Relaxed structures from a DFT study of interstitial O near the interface of SiO2 on 4H-SiC(11-20)

They can include metastable forms and reference structures, such as a clean host or a free molecule. Learned potentials proposed many of the starting structures, and made any amorphous part.

A periodic cell (C80H4O58Si106), relaxed in HSE06:
248
Lattice="10.6618 0 0 0 10.0772 0 0.455 0.5969 26.1351" pbc="T T T"
C 8.097 2.11 0.543
Si 2.801 0.144 0.627
C 2.83 2.07 0.579
C 6.408 9.519 0.64
Si 8.11 0.207 0.741
Si 4.568 5.188 0.745
C 4.55 7.072 0.685
Si 6.339 7.618 0.683
Si 1.023 2.625 0.763
Si 6.325 2.723 0.785
C 0.93 4.522 0.782
C 6.33 4.592 0.836
Si 9.918 5.346 0.799
C 10.049 7.215 0.757
C 1.078 9.507 0.757
Si 1.174 7.663 0.9
Si 9.018 2.72 2.144
Si 5.445 0.139 2.179
Si 0.125 0.162 2.228
Si 3.695 2.657 2.186
C 7.272 7.1 2.233
Si 9.046 7.763 2.246
C 3.67 9.608 2.202
C 9.014 9.649 2.244
C 0.118 2.046 2.256
C 5.457 2.026 2.266
C 3.681 4.54 2.252
C 9.024 4.61 2.277
Si 1.909 5.151 2.291
Si 7.249 5.217 2.32
Si 3.717 7.705 2.263
C 1.984 7.021 2.377
Si 2.797 0.156 3.75
C 2.789 2.047 3.736
C 8.13 2.076 3.721
C 6.355 9.604 3.734
Si 8.125 0.184 3.767
Si 1.009 2.668 3.788
Si 6.348 2.671 3.785
C 1.013 4.548 3.815
C 6.347 4.561 3.818
Si 4.576 5.188 3.786
Si 9.91 5.202 3.809
C 4.613 7.087 3.78
C 9.916 7.102 3.787
Si 1.034 7.707 3.822
Si 6.379 7.721 3.771
C 1.026 9.597 3.763
Si 0.13 0.154 5.304
Si 5.461 0.153 5.286
C 0.124 2.043 5.315
C 5.459 2.046 5.313
Si 3.682 2.669 5.286
Si 9.014 2.679 5.288
C 3.685 4.559 5.314
C 9.016 4.566 5.327
Si 1.913 5.189 5.33
Si 7.242 5.194 5.335
C 1.924 7.084 5.336
C 7.255 7.09 5.309
Si 3.699 7.71 5.306
Si 9.023 7.72 5.316
C 3.687 9.599 5.29
C 9.012 9.611 5.301
Si 8.126 0.157 6.838
C 2.792 2.045 6.822
C 8.122 2.05 6.828
Si 1.015 2.669 6.847
Si 6.347 2.671 6.848
Si 4.579 5.19 6.846
C 4.588 7.084 6.834
C 9.915 7.089 6.845
Si 1.029 7.711 6.849
Si 6.36 7.712 6.838
C 1.02 9.599 6.841
C 6.35 9.6 6.828
Si 2.796 10.229 6.831
C 1.021 4.556 6.855
C 6.352 4.559 6.859
Si 9.91 5.193 6.852
C 5.456 2.045 8.382
C 10.784 2.045 8.382
Si 3.68 2.667 8.36
Si 9.01 2.671 8.371
C 3.689 4.556 8.376
C 9.019 4.559 8.378
Si 1.915 5.188 8.38
Si 7.246 5.191 8.385
C 1.922 7.083 8.363
C 7.252 7.085 8.369
Si 3.696 7.706 8.362
Si 9.024 7.711 8.377
C 3.685 9.594 8.369
C 9.014 9.6 8.374
Si 5.46 10.228 8.37
Si 10.789 10.231 8.379
C 2.785 2.037 9.884
C 8.116 2.044 9.908
Si 1.01 2.664 9.919
Si 6.343 2.668 9.922
C 1.025 4.551 9.91
C 6.36 4.557 9.919
Si 4.587 5.186 9.907
Si 9.915 5.188 9.903
C 4.598 7.079 9.883
C 9.922 7.083 9.904
Si 1.031 7.709 9.88
Si 6.369 7.709 9.901
C 1.014 9.599 9.918
C 6.347 9.598 9.908
Si 2.792 10.222 9.907
Si 8.124 10.227 9.911
Si 3.669 2.66 11.411
Si 9 2.667 11.442
C 3.697 4.545 11.436
C 9.032 4.556 11.433
Si 1.929 5.187 11.429
Si 7.257 5.188 11.447
C 1.933 7.079 11.371
C 7.281 7.084 11.428
Si 3.704 7.691 11.406
Si 9.052 7.71 11.448
C 3.681 9.58 11.449
C 9.011 9.598 11.448
Si 5.448 10.234 11.443
C 5.444 2.049 11.462
C 10.766 2.047 11.467
Si 10.785 10.232 11.466
C 2.732 2.009 12.882
Si 9.948 5.206 12.944
C 4.644 7.026 12.889
Si 1.082 7.718 12.899
Si 6.382 7.725 12.937
C 8.083 2.028 12.979
Si 1.01 2.698 12.99
Si 6.331 2.671 13.015
C 1.07 4.569 12.98
C 6.379 4.557 12.999
Si 4.599 5.141 12.979
C 9.966 7.087 12.987
C 1.001 9.601 13.024
C 6.317 9.614 12.974
Si 2.763 10.211 12.979
Si 8.102 10.205 12.988
C 2.128 7.093 14.32
Si 3.576 2.562 14.398
Si 8.972 2.743 14.414
Si 3.869 7.68 14.4
C 5.365 2.024 14.541
C 10.713 2.093 14.509
C 3.729 4.449 14.545
C 9.027 4.613 14.457
Si 1.996 5.23 14.498
Si 7.28 5.305 14.477
C 7.257 7.165 14.483
Si 9.036 7.682 14.526
C 3.712 9.527 14.489
C 9.024 9.54 14.484
Si 10.7 10.283 14.527
Si 5.457 10.213 14.554
O 1.245 7.736 15.238
H 8.505 9.91 15.375
H 2.886 2.065 15.602
O 4.761 7.281 15.742
O 5.485 2.679 15.833
O 6.413 5.009 15.831
O 0.963 5.157 15.75
O 6.208 9.472 15.813
O 3.12 9.579 15.834
O 8.503 2.326 15.95
O 0.369 2.563 15.861
Si 10.009 5.327 15.893
O 9.557 6.892 15.903
Si 4.981 4.26 15.954
Si 6.303 7.829 15.969
O 0.566 10.006 16.063
Si 1.702 8.896 16.262
Si 9.752 2.815 16.893
O 9.648 4.423 17.199
O 4.332 4.59 17.381
O 6.93 7.538 17.444
O 1.694 8.098 17.625
O 9.815 2.064 18.294
Si 7.18 8.158 18.933
Si 4.486 4.34 18.959
O 8.63 8.903 18.991
Si 1.719 8.021 19.216
O 5.872 9.085 19.202
O 4.032 2.848 19.293
O 6.025 4.497 19.395
O 3.304 8.1 19.517
O 0.637 9.141 19.645
O 3.781 10.495 19.734
Si 9.311 2.207 19.823
O 3.577 5.354 19.788
O 7.769 2.639 19.887
O 1.314 6.635 19.952
Si 4.473 9.09 20
Si 9.758 9.325 20.1
O 7.223 7.125 20.166
Si 3.322 1.824 20.286
O 1.732 2.074 20.254
O 9.501 0.775 20.502
Si 6.872 3.778 20.57
O 10.168 3.269 20.679
Si 2.41 5.785 20.806
Si 0.973 3.05 21.297
O 7.759 4.896 21.302
O 1.691 4.487 21.425
O 9.615 8.5 21.459
O 4.718 8.709 21.548
Si 7.189 6.368 21.591
O 5.904 3.196 21.699
O 3.712 1.919 21.845
O 3.059 6.645 22.021
O 5.665 6.341 22.149
Si 4.45 7.373 22.424
Si 5.034 2.279 22.677
O 0.982 2.351 22.766
O 8.094 6.991 22.773
Si 8.925 8.365 22.893
O 5.865 0.965 23.048
O 7.905 9.555 23.23
Si 7.151 0.684 23.98
O 8.073 2.019 23.967
O 4.598 3.023 24.027
O 4.435 7.835 23.963
O 10.102 8.281 24.002
O 10.033 3.773 24.083
Si 0.854 3.141 24.167
O 2.228 4.013 24.35
O 7.588 4.551 24.468
Si 8.641 3.298 24.779
Si 3.646 3.686 25.131
Si 3.962 8.329 25.41
Si 10.294 8.976 25.437
O 6.459 10.506 25.444
Si 7.763 5.785 25.531
O 7.441 7.405 25.492
O 3.867 9.966 25.495
O 0.77 2.442 25.629
O 4.295 5.114 25.568
O 0.964 9.942 25.551
O 9.146 10.11 25.562
O 9.37 5.645 25.703
O 2.47 7.731 25.72
H 6.007 2.895 25.754
H 1.907 5.523 26.048

A periodic cell (C80H4O58Si106, charge -1, net moment 1 μB), relaxed in HSE06:
248
Lattice="10.6618 0 0 0 10.0772 0 0.455 0.5969 26.1351" pbc="T T T"
C 8.104 2.126 0.536
Si 2.796 0.162 0.63
C 2.808 2.085 0.613
C 4.549 7.081 0.65
C 6.415 9.53 0.601
Si 8.117 0.22 0.718
Si 4.573 5.191 0.722
C 10.049 7.232 0.737
Si 6.342 7.63 0.658
Si 1.011 2.643 0.778
Si 6.33 2.736 0.772
C 0.932 4.541 0.788
C 6.338 4.606 0.827
Si 9.922 5.364 0.795
C 1.076 9.522 0.751
Si 1.172 7.679 0.894
Si 9.017 2.737 2.143
Si 0.126 0.178 2.222
Si 5.452 0.154 2.155
Si 3.695 2.674 2.192
C 3.687 4.558 2.24
C 7.273 7.116 2.215
Si 3.723 7.718 2.244
Si 9.049 7.78 2.231
C 3.678 9.622 2.192
C 9.015 9.666 2.229
C 5.46 2.043 2.255
C 0.113 2.062 2.265
C 9.029 4.628 2.272
Si 1.914 5.169 2.29
Si 7.253 5.233 2.313
C 1.988 7.038 2.369
Si 2.806 0.172 3.745
C 2.796 2.064 3.74
C 8.134 2.094 3.717
C 6.362 9.622 3.716
Si 8.131 0.201 3.758
Si 1.015 2.685 3.792
Si 6.353 2.687 3.779
C 1.022 4.567 3.815
C 6.354 4.578 3.811
Si 4.584 5.206 3.778
Si 9.917 5.22 3.805
C 4.62 7.104 3.764
C 9.923 7.121 3.774
Si 1.043 7.726 3.819
Si 6.387 7.738 3.759
C 1.033 9.615 3.753
Si 0.141 0.173 5.298
Si 5.472 0.171 5.278
C 0.133 2.063 5.315
C 5.468 2.064 5.307
Si 3.691 2.687 5.289
Si 9.023 2.698 5.286
C 3.697 4.578 5.309
C 9.027 4.586 5.323
Si 1.924 5.208 5.333
Si 7.252 5.213 5.331
C 1.934 7.103 5.334
C 7.265 7.109 5.297
Si 3.711 7.728 5.299
Si 9.035 7.739 5.31
C 3.698 9.616 5.28
C 9.022 9.63 5.291
Si 2.811 0.17 6.826
Si 8.139 0.177 6.835
C 2.804 2.065 6.822
C 8.134 2.071 6.822
Si 6.359 2.69 6.847
Si 4.592 5.209 6.846
C 4.601 7.103 6.823
C 9.93 7.111 6.839
Si 6.375 7.731 6.834
C 1.034 9.618 6.826
C 6.364 9.62 6.816
Si 1.027 2.69 6.852
C 1.035 4.578 6.859
C 6.366 4.58 6.855
Si 9.924 5.215 6.853
Si 1.044 7.73 6.857
C 5.47 2.066 8.378
C 10.799 2.067 8.381
Si 3.693 2.686 8.366
Si 9.025 2.694 8.37
C 3.705 4.575 8.376
C 9.037 4.583 8.375
Si 1.932 5.208 8.395
Si 7.263 5.212 8.386
C 1.939 7.103 8.376
C 7.27 7.107 8.361
Si 3.714 7.726 8.361
Si 9.044 7.734 8.38
C 3.703 9.615 8.357
C 9.03 9.623 8.368
Si 5.477 10.249 8.367
Si 10.806 10.251 8.366
C 2.8 2.058 9.884
C 8.132 2.072 9.897
Si 1.025 2.687 9.93
Si 6.358 2.691 9.926
C 1.045 4.573 9.923
C 6.378 4.58 9.917
Si 4.603 5.204 9.915
Si 9.936 5.214 9.91
C 4.617 7.097 9.872
C 9.945 7.11 9.905
Si 1.055 7.727 9.914
Si 6.392 7.73 9.902
C 1.033 9.619 9.887
C 6.371 9.62 9.896
Si 2.811 10.242 9.902
Si 8.142 10.255 9.915
Si 3.68 2.677 11.422
Si 9.016 2.701 11.439
C 3.717 4.557 11.444
C 9.058 4.591 11.43
C 1.959 7.08 11.422
C 7.315 7.111 11.419
Si 3.73 7.708 11.404
C 3.722 9.601 11.421
Si 5.48 10.255 11.44
Si 10.785 10.27 11.43
C 5.455 2.069 11.459
C 10.781 2.078 11.465
Si 1.947 5.189 11.471
Si 7.282 5.213 11.451
Si 9.083 7.746 11.459
C 9.024 9.63 11.452
C 1.137 9.547 12.768
C 2.743 2.035 12.894
C 8.094 2.065 12.944
C 4.699 7.033 12.85
Si 6.425 7.75 12.932
Si 0.994 2.671 13.046
Si 6.349 2.69 13.018
C 1.093 4.593 13.039
C 6.401 4.575 12.994
Si 4.625 5.156 12.99
Si 9.976 5.253 12.956
C 9.985 7.143 13.001
Si 1.108 7.724 12.986
C 6.342 9.64 12.971
Si 2.812 10.241 12.966
Si 8.134 10.253 13.013
Si 3.904 7.677 14.336
Si 3.58 2.598 14.416
Si 8.965 2.803 14.393
C 9.058 4.657 14.422
C 2.153 7.177 14.45
C 5.37 2.041 14.544
Si 7.322 5.319 14.47
C 7.287 7.177 14.477
C 3.737 9.519 14.458
C 10.695 2.092 14.581
C 3.752 4.492 14.575
Si 2.018 5.318 14.581
Si 9.064 7.722 14.566
C 8.891 9.596 14.589
Si 5.458 10.224 14.555
H 8.078 9.788 15.299
Si 10.274 0.425 15.411
H 2.877 2.08 15.607
O 0.596 9.239 15.575
O 4.771 7.242 15.684
O 8.297 2.471 15.837
O 5.465 2.678 15.846
O 10.881 2.912 15.761
O 6.451 5.012 15.816
O 1.03 5.225 15.848
O 3.09 9.45 15.769
O 6.159 9.455 15.831
Si 10.055 5.243 15.917
O 9.685 6.877 15.855
Si 6.295 7.808 15.94
Si 1.854 8.332 15.878
Si 5.025 4.273 15.973
O 10.01 0.982 16.905
Si 9.549 2.65 16.951
O 9.608 4.377 17.186
O 1.728 7.605 17.3
O 4.458 4.58 17.443
O 6.906 7.483 17.41
O 8.958 2.507 18.473
Si 1.753 7.76 18.896
Si 7.156 8.098 18.893
Si 4.598 4.225 19.001
O 8.6 8.823 18.959
O 3.32 8.023 19.211
O 5.864 9.042 19.167
O 3.912 2.816 19.284
O 0.635 8.857 19.302
O 6.144 4.136 19.444
O 3.711 10.431 19.577
O 1.448 6.427 19.774
Si 4.402 9.025 19.84
O 3.828 5.317 19.892
Si 9.85 9.245 19.913
Si 9.149 2.186 19.993
O 7.176 7.032 20.104
O 9.746 0.723 20.241
Si 3.268 1.717 20.237
O 1.678 1.939 20.276
O 7.695 2.332 20.697
Si 2.509 5.677 20.747
O 10.143 3.21 20.772
Si 6.812 3.66 20.84
Si 0.971 2.973 21.294
O 1.785 4.371 21.346
O 7.688 4.876 21.413
O 9.752 8.548 21.37
O 4.55 8.683 21.414
Si 7.173 6.384 21.578
O 3.717 1.722 21.788
O 5.648 3.388 21.913
O 3.026 6.596 21.989
O 5.673 6.438 22.186
Si 4.386 7.394 22.371
Si 4.934 2.201 22.709
O 8.148 7.066 22.67
O 1.024 2.337 22.8
Si 9.011 8.42 22.781
O 5.911 0.967 22.992
O 7.998 9.618 23.144
Si 7.194 0.694 23.927
O 4.359 7.907 23.901
O 8.087 2.044 23.967
O 10.138 8.317 23.952
O 4.423 2.779 24.113
O 10.042 3.792 24.074
Si 0.859 3.157 24.172
O 2.208 4.062 24.378
O 7.596 4.572 24.458
Si 8.651 3.321 24.771
Si 3.609 3.663 25.159
Si 3.95 8.357 25.379
Si 10.306 8.99 25.401
O 6.484 10.484 25.386
O 4.333 5.074 25.54
Si 7.771 5.801 25.524
O 7.447 7.417 25.47
O 0.972 9.961 25.542
O 3.867 9.992 25.497
O 9.156 10.121 25.54
O 0.765 2.464 25.64
H 6.017 2.903 25.737
O 9.377 5.657 25.699
O 2.466 7.748 25.714
H 1.908 5.533 26.05

A periodic cell (C80H4O58Si106, charge -2), relaxed in HSE06:
248
Lattice="10.6618 0 0 0 10.0772 0 0.455 0.5969 26.1351" pbc="T T T"
C 8.104 2.125 0.536
Si 2.797 0.159 0.633
C 2.807 2.082 0.613
C 6.416 9.527 0.602
Si 8.118 0.218 0.72
Si 4.572 5.189 0.726
C 4.548 7.079 0.653
C 10.049 7.231 0.734
Si 6.342 7.628 0.661
Si 1.01 2.642 0.779
Si 6.33 2.734 0.776
C 0.932 4.539 0.788
C 6.337 4.604 0.829
Si 9.922 5.362 0.798
C 1.076 9.521 0.751
Si 1.171 7.678 0.896
Si 9.017 2.735 2.147
Si 0.125 0.177 2.225
Si 5.451 0.153 2.158
Si 3.693 2.672 2.196
C 3.685 4.557 2.241
C 7.273 7.115 2.214
Si 3.722 7.716 2.248
Si 9.049 7.779 2.232
C 3.677 9.62 2.192
C 9.015 9.665 2.228
C 5.459 2.042 2.255
C 0.112 2.06 2.264
C 9.028 4.628 2.272
Si 1.913 5.168 2.294
Si 7.252 5.232 2.317
C 1.987 7.037 2.369
Si 2.805 0.171 3.748
C 2.795 2.063 3.739
C 8.132 2.094 3.716
C 6.361 9.622 3.714
Si 8.131 0.2 3.761
Si 1.014 2.684 3.796
Si 6.351 2.686 3.784
C 1.021 4.566 3.815
C 6.353 4.577 3.81
Si 4.583 5.205 3.783
Si 9.916 5.22 3.809
C 4.619 7.104 3.764
C 9.922 7.121 3.773
Si 1.042 7.725 3.823
Si 6.386 7.738 3.763
C 1.032 9.614 3.751
Si 0.141 0.172 5.303
Si 5.471 0.171 5.283
C 0.131 2.063 5.314
C 5.467 2.064 5.306
Si 3.689 2.687 5.294
Si 9.021 2.698 5.291
C 3.695 4.577 5.308
C 9.026 4.586 5.322
Si 1.921 5.207 5.339
Si 7.251 5.213 5.336
C 1.933 7.102 5.333
C 7.264 7.109 5.295
Si 3.709 7.728 5.304
Si 9.034 7.739 5.314
C 3.697 9.616 5.278
C 9.021 9.63 5.289
Si 2.808 0.17 6.832
Si 8.139 0.177 6.842
C 2.802 2.065 6.819
C 8.132 2.071 6.82
C 4.6 7.103 6.822
C 9.928 7.111 6.837
Si 6.373 7.732 6.839
C 1.032 9.62 6.822
C 6.363 9.62 6.814
Si 1.024 2.689 6.859
Si 6.357 2.69 6.852
C 1.033 4.578 6.858
C 6.363 4.58 6.853
Si 4.589 5.209 6.852
Si 9.922 5.215 6.858
Si 1.043 7.732 6.863
C 5.468 2.066 8.375
C 10.796 2.067 8.379
Si 3.689 2.686 8.372
Si 9.024 2.693 8.376
C 3.702 4.575 8.374
C 9.034 4.583 8.372
Si 1.928 5.21 8.402
Si 7.261 5.213 8.391
C 1.936 7.104 8.374
C 7.268 7.108 8.359
Si 3.71 7.728 8.366
Si 9.043 7.736 8.386
C 3.701 9.616 8.353
C 9.03 9.624 8.365
Si 0.146 10.25 8.38
Si 5.475 10.248 8.373
C 2.796 2.057 9.88
C 8.13 2.072 9.894
Si 1.02 2.684 9.941
Si 6.356 2.69 9.931
C 1.042 4.573 9.922
C 6.374 4.58 9.914
Si 4.598 5.207 9.92
Si 9.934 5.217 9.913
C 4.614 7.098 9.87
C 9.942 7.111 9.902
Si 1.054 7.738 9.925
Si 6.387 7.734 9.905
C 1.026 9.625 9.886
C 6.374 9.623 9.893
Si 2.803 10.238 9.911
Si 8.149 10.253 9.925
Si 3.671 2.676 11.425
Si 9.021 2.695 11.441
C 3.711 4.559 11.441
C 9.054 4.59 11.425
C 1.952 7.084 11.424
C 7.308 7.111 11.415
Si 3.716 7.719 11.403
C 3.722 9.606 11.418
Si 5.469 10.254 11.442
C 5.45 2.07 11.455
C 10.78 2.076 11.467
Si 1.941 5.202 11.476
Si 7.28 5.215 11.451
Si 9.08 7.753 11.462
C 9.028 9.631 11.451
Si 10.822 10.245 11.501
C 4.689 7.038 12.848
C 2.735 2.032 12.885
C 8.089 2.063 12.94
Si 9.978 5.264 12.948
Si 6.416 7.756 12.929
C 1.053 9.611 12.91
Si 6.346 2.69 13.015
C 1.087 4.595 13.037
C 6.394 4.577 12.99
Si 4.617 5.163 12.986
C 9.981 7.145 12.99
Si 1.093 7.817 12.976
C 6.345 9.644 12.97
Si 2.733 10.218 12.953
Si 8.147 10.249 13.018
Si 0.989 2.664 13.056
Si 3.882 7.691 14.33
Si 3.566 2.598 14.401
Si 8.958 2.804 14.387
C 9.051 4.661 14.406
C 2.129 7.199 14.443
C 3.724 9.529 14.432
C 5.357 2.047 14.538
Si 7.319 5.325 14.462
C 7.282 7.184 14.471
Si 5.44 10.227 14.542
C 10.692 2.11 14.605
C 3.739 4.5 14.569
Si 2.002 5.341 14.57
Si 9.068 7.725 14.555
C 8.911 9.597 14.599
H 8.107 9.78 15.322
Si 10.31 0.422 15.418
H 2.866 2.094 15.6
O 4.758 7.255 15.679
O 3.044 9.48 15.728
O 8.251 2.512 15.822
O 5.452 2.684 15.842
O 10.831 2.96 15.771
O 6.441 5.021 15.807
O 1.024 5.235 15.848
O 9.673 6.87 15.846
O 6.146 9.465 15.825
Si 10.047 5.236 15.903
Si 6.284 7.819 15.922
Si 1.835 8.338 15.885
O 0.537 9.23 15.881
Si 5.015 4.278 15.956
O 9.951 1.03 16.896
Si 9.5 2.676 16.938
O 9.573 4.406 17.191
O 1.843 7.543 17.297
O 4.47 4.579 17.444
O 6.889 7.49 17.401
O 8.895 2.545 18.471
Si 1.788 7.728 18.878
Si 7.161 8.089 18.878
Si 4.618 4.21 18.991
O 8.612 8.799 18.953
O 5.884 9.047 19.188
O 3.932 2.798 19.277
O 3.343 8 19.261
O 0.654 8.821 19.272
O 6.161 4.111 19.448
O 3.718 10.415 19.594
O 1.47 6.405 19.774
O 3.854 5.289 19.906
Si 4.422 9.016 19.859
Si 9.875 9.238 19.875
Si 9.151 2.184 19.967
O 7.173 7.014 20.087
O 9.773 0.723 20.174
Si 3.282 1.711 20.235
O 1.693 1.932 20.277
O 7.719 2.316 20.726
Si 2.532 5.663 20.747
O 10.156 3.201 20.751
Si 6.832 3.646 20.843
Si 0.979 2.967 21.285
O 1.798 4.362 21.353
O 7.704 4.87 21.411
O 9.78 8.581 21.359
O 4.577 8.684 21.437
Si 7.189 6.379 21.564
O 3.728 1.727 21.788
O 5.671 3.384 21.924
O 3.051 6.581 21.992
O 5.697 6.436 22.198
Si 4.406 7.385 22.378
O 8.176 7.073 22.639
Si 4.944 2.201 22.712
O 1.019 2.333 22.796
Si 9.029 8.432 22.761
O 5.914 0.962 22.997
O 8.007 9.619 23.137
Si 7.201 0.69 23.927
O 4.366 7.894 23.91
O 10.146 8.324 23.944
O 8.09 2.043 23.969
O 4.43 2.781 24.115
O 10.043 3.793 24.075
Si 0.86 3.155 24.168
O 2.211 4.058 24.374
O 7.598 4.572 24.46
Si 8.653 3.32 24.774
Si 3.61 3.66 25.16
Si 3.951 8.353 25.383
Si 10.307 8.989 25.398
O 6.488 10.478 25.385
O 4.332 5.072 25.542
Si 7.77 5.799 25.528
O 7.445 7.414 25.468
O 0.971 9.961 25.541
O 3.867 9.989 25.496
O 9.156 10.12 25.538
O 0.767 2.463 25.636
H 6.02 2.902 25.737
O 9.377 5.656 25.7
O 2.465 7.748 25.713
H 1.908 5.532 26.05

A periodic cell (C80H4O58Si106, charge -2), relaxed in HSE06:
248
Lattice="10.6618 0 0 0 10.0772 0 0.455 0.5969 26.1351" pbc="T T T"
C 8.104 2.118 0.537
Si 2.816 0.157 0.621
C 2.844 2.082 0.565
Si 8.124 0.218 0.749
Si 4.581 5.198 0.728
C 4.563 7.085 0.654
C 10.066 7.225 0.746
Si 6.356 7.628 0.679
C 1.093 9.516 0.746
C 6.421 9.53 0.659
Si 1.037 2.636 0.76
Si 6.335 2.737 0.784
C 0.947 4.533 0.772
C 6.346 4.606 0.829
Si 9.934 5.355 0.792
Si 1.19 7.672 0.89
Si 9.036 2.73 2.143
Si 5.466 0.147 2.192
Si 0.146 0.171 2.225
C 0.137 2.056 2.249
Si 3.712 2.668 2.18
C 3.701 4.552 2.236
C 7.292 7.111 2.222
Si 3.738 7.715 2.248
Si 9.068 7.773 2.244
C 3.691 9.619 2.186
C 9.036 9.659 2.239
C 5.474 2.036 2.26
C 9.044 4.621 2.266
Si 1.929 5.16 2.285
Si 7.268 5.228 2.317
C 2.005 7.031 2.36
Si 2.822 0.166 3.744
C 2.813 2.057 3.724
C 8.154 2.086 3.713
C 6.381 9.614 3.731
Si 8.151 0.193 3.771
Si 1.033 2.677 3.788
Si 6.372 2.681 3.786
C 1.039 4.558 3.804
C 6.372 4.571 3.808
Si 4.601 5.198 3.78
Si 9.935 5.211 3.806
C 4.639 7.097 3.757
C 9.942 7.111 3.773
Si 1.061 7.717 3.817
Si 6.404 7.731 3.77
C 1.051 9.607 3.75
Si 0.162 0.163 5.305
Si 5.492 0.162 5.292
C 0.153 2.053 5.306
C 5.489 2.055 5.304
Si 3.711 2.679 5.285
Si 9.043 2.688 5.29
C 3.715 4.569 5.3
C 9.046 4.574 5.316
Si 1.943 5.198 5.329
Si 7.271 5.203 5.335
C 1.954 7.093 5.32
C 7.286 7.098 5.294
Si 3.73 7.72 5.299
Si 9.054 7.728 5.314
C 3.717 9.609 5.268
C 9.044 9.619 5.29
Si 2.834 0.161 6.823
Si 8.162 0.164 6.841
C 2.826 2.055 6.809
C 8.157 2.058 6.819
C 1.055 4.565 6.845
C 6.386 4.568 6.849
Si 4.613 5.201 6.846
C 4.622 7.093 6.81
C 9.951 7.097 6.829
Si 1.065 7.72 6.85
Si 6.394 7.72 6.839
C 1.056 9.608 6.825
C 6.388 9.608 6.814
Si 1.05 2.678 6.851
Si 6.38 2.68 6.853
Si 9.945 5.202 6.854
C 1.962 7.091 8.348
C 3.728 9.605 8.331
C 0.163 2.052 8.374
C 5.497 2.053 8.373
Si 3.72 2.678 8.364
Si 9.051 2.678 8.377
C 3.729 4.566 8.364
C 9.057 4.565 8.366
Si 1.956 5.197 8.384
Si 7.283 5.2 8.39
C 7.291 7.093 8.353
Si 3.738 7.716 8.362
Si 9.062 7.717 8.377
C 9.057 9.606 8.359
Si 0.171 10.237 8.382
Si 5.502 10.235 8.373
C 2.833 2.046 9.87
C 8.162 2.047 9.899
Si 1.062 2.671 9.927
Si 6.386 2.676 9.931
C 1.068 4.558 9.9
C 6.401 4.564 9.909
Si 4.627 5.207 9.919
Si 9.959 5.194 9.905
C 4.635 7.092 9.859
C 9.966 7.088 9.884
Si 1.08 7.716 9.889
Si 6.404 7.714 9.908
C 1.067 9.606 9.896
C 6.399 9.606 9.889
Si 2.849 10.225 9.893
Si 8.172 10.228 9.916
Si 3.722 2.676 11.417
Si 9.053 2.668 11.444
C 3.743 4.554 11.428
C 9.074 4.556 11.42
Si 1.984 5.197 11.434
C 1.983 7.084 11.362
C 7.321 7.098 11.417
Si 9.089 7.709 11.444
C 3.734 9.59 11.38
C 9.083 9.598 11.427
Si 5.499 10.23 11.45
C 5.497 2.055 11.456
C 10.821 2.05 11.464
Si 7.294 5.209 11.452
Si 3.77 7.697 11.454
Si 10.853 10.229 11.469
C 2.792 2.013 12.861
Si 10.005 5.199 12.933
C 4.654 7.044 12.894
Si 1.151 7.726 12.904
Si 6.345 7.727 12.945
C 6.416 9.621 12.948
C 8.146 2.018 12.967
Si 1.085 2.691 13.001
Si 6.387 2.69 13.017
C 1.124 4.568 12.977
C 6.426 4.568 12.988
Si 4.638 5.225 12.987
C 10.022 7.075 12.955
C 1.083 9.599 12.995
Si 2.878 10.199 12.976
Si 8.177 10.185 12.983
Si 3.629 2.523 14.404
Si 9.043 2.707 14.402
C 9.083 4.577 14.44
C 2.121 7.116 14.37
C 7.325 7.157 14.436
C 3.803 9.697 14.385
C 5.434 2.048 14.526
C 10.792 2.044 14.53
C 3.78 4.44 14.528
Si 2.073 5.243 14.497
Si 7.331 5.303 14.461
Si 9.094 7.654 14.497
C 9.132 9.518 14.478
Si 5.472 10.224 14.509
Si 10.838 10.224 14.546
Si 3.631 8.051 15.03
O 0.99 7.579 15.182
H 8.595 9.887 15.359
H 2.913 2.119 15.623
O 1.006 5.097 15.738
O 4.905 7.257 15.749
O 5.531 2.686 15.84
O 6.474 4.994 15.824
O 6.296 9.483 15.757
O 8.553 2.297 15.941
O 0.426 2.5 15.9
Si 5.022 4.271 15.917
Si 10.052 5.29 15.875
O 9.497 6.819 15.908
Si 6.401 7.846 15.906
O 0.718 9.9 16.083
Si 1.37 8.474 16.479
O 2.943 8.402 16.564
Si 9.794 2.782 16.883
O 9.7 4.386 17.198
O 4.353 4.605 17.357
O 7.042 7.55 17.399
O 0.787 7.754 17.807
O 9.817 2.049 18.313
Si 4.365 4.434 18.935
Si 7.087 8.155 18.887
O 5.636 8.859 19.092
O 8.424 9.085 19.05
O 3.904 2.96 19.342
Si 1.335 7.984 19.291
O 2.931 8.214 19.357
O 5.863 4.628 19.499
O 3.794 0.476 19.614
O 3.381 5.476 19.674
Si 9.246 2.296 19.796
O 7.726 2.809 19.752
Si 4.226 9.039 19.836
O 0.452 9.257 19.763
Si 3.268 1.821 20.249
O 1.103 6.682 20.235
O 7.247 7.153 20.152
Si 9.56 9.46 20.15
O 1.666 2.001 20.27
Si 6.792 3.838 20.547
O 9.309 0.903 20.585
O 10.139 3.313 20.679
Si 2.308 5.785 20.84
Si 0.932 3.01 21.293
O 7.686 4.916 21.331
O 1.709 4.415 21.426
O 4.45 8.685 21.407
O 9.442 8.593 21.486
Si 7.161 6.41 21.574
O 5.906 3.121 21.668
O 3.682 1.869 21.813
O 5.633 6.433 22.11
O 3.027 6.556 22.072
Si 4.37 7.4 22.376
Si 4.994 2.251 22.645
O 0.948 2.324 22.773
O 8.062 6.978 22.796
Si 8.85 8.373 22.939
O 5.807 0.943 23.077
O 7.812 9.523 23.331
O 4.409 7.906 23.907
Si 7.095 0.703 24.012
O 8.035 2.024 23.963
O 4.574 3.036 23.982
O 10.076 8.299 23.999
O 10.023 3.762 24.079
Si 0.845 3.134 24.164
O 2.218 4.012 24.338
O 7.595 4.56 24.466
Si 8.63 3.294 24.777
Si 3.647 3.693 25.111
Si 3.968 8.35 25.382
Si 10.3 8.99 25.434
O 4.307 5.12 25.546
Si 7.781 5.795 25.527
O 7.463 7.415 25.488
O 0.976 9.95 25.537
O 3.868 9.985 25.477
O 6.437 10.56 25.49
O 0.773 2.448 25.631
O 9.16 10.131 25.565
H 6.012 2.933 25.746
O 9.389 5.657 25.691
O 2.481 7.743 25.701
H 1.924 5.532 26.037
